First-principles data

When Cd15PdO8Te8 [C2] is calculated with r2SCAN, the bulk modulus is 65 GPa. When Fe31IrPd32 [I4/mmm] is calculated with r2SCAN, the average volume per atom is 14 Å³ per atom. When Sn6SiO8 [P63mc] is calculated with r2SCAN, the heat of formation is -1.7 eV/atom. When Bi2O2(SO4) [C2/c] is calculated with HSE06, the calculated E_gap is 4.1 eV. When InSbS4 [P2/m] is calculated with r2SCAN, the high-frequency dielectric constant ε_∞ (r2SCAN) is 7.62. When LaSc7In24S48 [R3] is calculated with r2SCANh, the average volume per atom is 22 Å³ per atom. When BiTeO4 [Cc] is calculated with r2SCAN+rVV10, the average volume per atom is 14 Å³ per atom. We ran RPBE on a (10-17)-oriented Hf2Nb2C3 surface [R-3m] (slab: large) and found that its energy of adsorption of CO (GGA-RPBE) is -1.981 eV. We ran the study of a defect (r2SCAN, against HSE06's band edges) on a vanadium-for-hafnium substitution in scheelite hafnium germanate and found that its defect formation energy E_f (E_F at midgap, most favorable chemical potentials) is 1.54 eV. We ran r2SCAN on YFe4Al8 [I4/mmm] and found that its modulus of rigidity (G) is 89 GPa and its Young's modulus (Y) is 213 GPa. We ran r2SCAN on a (0 0 1)-oriented CaZn2AlSi surface [Imm2] (remark: on the Zn side of (001), C next to Zn, H to Al and Zn) and found that its final-state energy for CH4 dissociation onto adjacent sites (r2SCAN) is 0.27 eV. We ran r2SCAN on Y3Fe5O12 [Ia-3d] and found that its ΔG_OH* is 0.34 eV, its overpotential for water oxidation to O₂ is 0.42 V, its reaction free energy of the OH* → O* step is 1.63 eV and its abs(ΔG_O* − ΔG_OH* − 1.6 eV) is 0.03 eV.